DFT results

Within rev-vdW-DF2, the band of the antisymmetric Si-Cl stretch of Cl bonded to Si (one mode per cell) at the reacting site after the step SiH2Cl2(g) → SiHCl2* + H* (at the two atoms of one dimer (bare Si and bare C)) on clean, 2×1-reconstructed (001) face of silicon (2.4 nm² cell) (remark: not checked against measurements; the product may have lower forms) is found to have an infrared band strength per cell for out-of-plane polarisation of 0.0 km/mol.

The band of the Si-O stretch of O bonded to Hf and Si (mixed with the Hf-O stretch of O bonded to Hf and Si; one mode per cell) at the reacting site after the step Hf-O-H* + ZrCl4 → Hf-O-ZrCl3* + HCl (earlier: HfCl4 binds at O-H and loses Cl as HCl, then H2O replaces the grafted group's Cl with OH, releasing HCl (three times)) on α-cristobalite SiO₂(101) with a single-silanol density of 4.9 nm⁻² (1.6 nm² cell) was studied in rev-vdW-DF2 (remark: not checked against measurements; the product may have lower forms), where its infrared band strength per cell for out-of-plane polarisation equals 260 km/mol.

Within PBEsol, the band of the antisymmetric deformation of SiH3 bonded to Si (2 modes per cell) at the reacting site after the step Si2H6(g) → Si2H5* + H* (at two bonded surface atoms (bare Ge and bare Ge)) on otherwise H-covered Ge(110) (1.4 nm² cell) (remark: not checked against measurements; the product may have lower forms) is found to have an infrared band strength per cell for out-of-plane polarisation of 41 km/mol.

The band of the bend of NH bonded to two Si (the lower in wavenumber of 2 such; one mode per cell) at the reacting site before the step N-H* + SiMe3Cl → N-SiMe2Cl* + CH4 on β-Si3N4(0001) with 6.0 NH2 and 6.0 NH per nm² (1.5 nm² cell) was studied in HSE06-D3(BJ) (remark: not checked against measurements; less sure, as it couples to atoms that were held), where its infrared band strength per cell for out-of-plane polarisation equals 0.1 km/mol.